Within LDA+U+SOC, Ag1 Cu1 Mn1 S4 Si1 [I-4] is found to have a max. atomic spin moment m<sub>s</sub> of 4.498 Bohr magnetons and a max. abs. orbital moment on a single atom of 0.004 Bohr magnetons.
fluorite neptunium(IV) oxide (311) (8.0 Å slab) was studied in r²SCAN (remark: doubtful: the cell isn't fully relaxed), where its max. atomic spin moment m<sub>s</sub> equals 2.681 Bohr magnetons.
Within HSEsol, the (100) surface of BaCoO3 [Cmcm] (8.5 Å film) is found to have a max. atomic spin moment m<sub>s</sub> of 2.177 Bohr magnetons.
Within vdW-DF2, a Lu substitutional on Ag in silver tetracyanoborate (AgBC<sub>4</sub>N<sub>4</sub>) [P-43m] (1/4 substitution) (remark: doubtful: differences from other cells or methods may come from unequal k-meshes, smearings or other settings) is found to have a max. atomic spin moment m<sub>s</sub> of 0.420 Bohr magnetons.
Within HSE, a Ru substitutional on vanadium in B-vanadium(V) oxide (1/8 substitution) (remark: doubtful: two programs disagree under PBEsol) is found to have a max. atomic spin moment m<sub>s</sub> of 1.484 Bohr magnetons.
Sr3CaFe4O12 [P4/mmm] was studied in HSE12s, where its max. atomic spin moment m<sub>s</sub> equals 3.845 Bohr magnetons.
A (0001) slab of americium(III) chloride (AmCl<sub>3</sub>) [P6<sub>3</sub>/m] (6.2 Å slab) was studied in r²SCAN, where its max. atomic spin moment m<sub>s</sub> equals 6.148 Bohr magnetons.
Within HISS, Cr1 S3 Th1 (001) [Pnma] (5.8 Å slab) (remark: not the ground state) is found to have a max. atomic spin moment m<sub>s</sub> of 3.428 Bohr magnetons.
A 2D sheet of Te6 V1 Zr2 was studied in HISS, where its max. atomic spin moment m<sub>s</sub> equals 2.020 Bohr magnetons.
Within PBEsol+SOC, Eu1 F7 Sn1 (001) [P2<sub>1</sub>] (8.1 Å slab) is found to have a max. atomic spin moment m<sub>s</sub> of 5.910 Bohr magnetons and a max. abs. orbital moment on a single atom of 1.266 Bohr magnetons.
Ba1 Mn2 O14 Si4 Sr2 [C2] was studied in N12, where its max. atomic spin moment m<sub>s</sub> equals 3.562 Bohr magnetons.
Within WC, the (0001) surface of Li2NiO2 [P-3m1] (4.9 Å film) is found to have a max. atomic spin moment m<sub>s</sub> of 1.533 Bohr magnetons.